Mn2CoSn (space group F-43m), -2% biaxial strain in the (111) plane
functional: HSE06
cell volume per atom: 14.8 Å³ per atom